Ne [Im-3m] was studied in HSE06+D3 (remark: doubtful: two programs disagree under rVV10), where its average nearest-neighbor distance equals 2.906 Å, its cell length a equals 3.355 Å and its average distance from the Ne site to its 8 nearest neighbors equals 2.906 Å.